hydrogenated amorphous carbon (a-C:H) with 36% H (modelled as C96H54), reaction C=C + HF → C(F)-CH of one molecule with one C=C bond, at one 1.34 Å bond picked as typical, with the attacked C bonded to 3 C, and the double bond's other C to 1 H and 2 C at angles of 118° and 118° to the bond, before the molecule comes by r²SCAN+rVV10 (remark: the glass is a bond-switching model) -> Bader charge of the attacked C -0.20 e, Bader charge of the double bond's other C 0.08 e